Q: What does r²SCAN+rVV10 give for ordered PtSe0.75S0.25 [P-42m]?
A: The enthalpy of formation is -0.36 eV/atom.

Task: estimate the DFT-r2SCAN result for LiNbF6 [C2221].
Answer: enthalpy of formation -3.35 eV/atom

Q: What does DFT-PBE give for Cs2Zn3SnP4 [P42/mcm]?
A: The enthalpy of formation is -0.32 eV/atom.

Q: What does DFT-r2SCAN give for BaFe4P12 [Im-3]?
A: The enthalpy of formation is -0.43 eV/atom.

Task: estimate the r²SCAN+U result for ScYCaO4 [P4_122].
Answer: enthalpy of formation -3.73 eV/atom

Task: estimate the DFT-r2SCAN result for TaBiK2O6 [P4/mbm].
Answer: enthalpy of formation -2.07 eV/atom

Q: What does DFT-PBE give for Ti3Ta4Ru7 [R-3m]?
A: The enthalpy of formation is -0.50 eV/atom.

Q: What does DFT-r2SCAN give for Lu2NbO6H [Cc]?
A: The enthalpy of formation is -3.12 eV/atom.

Task: estimate the DFT-PBE result for Ir3MnC [R3m].
Answer: enthalpy of formation 0.25 eV/atom

Q: What does DFT-r2SCAN give for CdIr3Ba2 [R-3m]?
A: The enthalpy of formation is -0.12 eV/atom.

Q: What does DFT-r2SCAN give for Cs3CuO4 [I-42m]?
A: The enthalpy of formation is -0.86 eV/atom.

Task: estimate the DFT-PBE result for TiCeGe [P4/nmm].
Answer: enthalpy of formation -0.58 eV/atom

Task: estimate the DFT-r2SCAN result for RuKO2F [I4_1/a].
Answer: enthalpy of formation -1.59 eV/atom

Task: estimate the DFT-r2SCAN result for AlV3B2 [Pmmn].
Answer: enthalpy of formation -0.63 eV/atom

Task: estimate the DFT-r2SCAN result for Pb3Na2 [P4_132].
Answer: enthalpy of formation -0.16 eV/atom

Task: estimate the r²SCAN+U result for YMO [R3].
Answer: enthalpy of formation -2.97 eV/atom

Q: What does r²SCAN+rVV10 give for RbI2Br [P2_13]?
A: The enthalpy of formation is -0.98 eV/atom.

Task: estimate the r²SCAN+rVV10 result for In2Zn3K4Sb3 [P3m1].
Answer: enthalpy of formation -0.38 eV/atom

Q: What does r²SCAN+rVV10 give for MgCu2Br4 [I-42m]?
A: The enthalpy of formation is -0.86 eV/atom.

Task: estimate the DFT (LDA) result for Ru3PaTh6 [P6_3mc].
Answer: enthalpy of formation -0.33 eV/atom

Q: What does r²SCAN+rVV10 give for Hg1201 [P4/mmm]?
A: The enthalpy of formation is -1.88 eV/atom.

Q: What does DFT-r2SCAN give for elemental mercury [Pm-3m]?
A: The enthalpy of formation is 0.00 eV/atom.

Task: estimate the r²SCAN+rVV10 result for RuK2Br6 [C2/m].
Answer: enthalpy of formation -1.13 eV/atom

Q: What does r²SCAN+U give for MnAgF5 [C2/c]?
A: The enthalpy of formation is -2.18 eV/atom.

Q: What does r²SCAN+U give for TiNi3Li2O6 [Fmmm]?
A: The enthalpy of formation is -2.03 eV/atom.

Task: estimate the r²SCAN+rVV10 result for barium titanium selenide [P6_3mc].
Answer: enthalpy of formation -1.77 eV/atom

Task: estimate the r²SCAN+U result for Co2Sr2O5 [Pm].
Answer: enthalpy of formation -2.04 eV/atom

Task: estimate the DFT-r2SCAN result for PdUAs [P-3m1].
Answer: enthalpy of formation -0.91 eV/atom

Task: estimate the r²SCAN+U result for Ca2MnCl6 [C2/m].
Answer: enthalpy of formation -2.34 eV/atom

Q: What does r²SCAN+U give for CrCuF6 [P2_1/c]?
A: The enthalpy of formation is -2.37 eV/atom.

Task: estimate the DFT-r2SCAN result for Ba5Ni5Bi [P-6m2].
Answer: enthalpy of formation -0.15 eV/atom

Task: estimate the DFT-HSE06 result for PbLu2F8 [P-1].
Answer: enthalpy of formation -3.67 eV/atom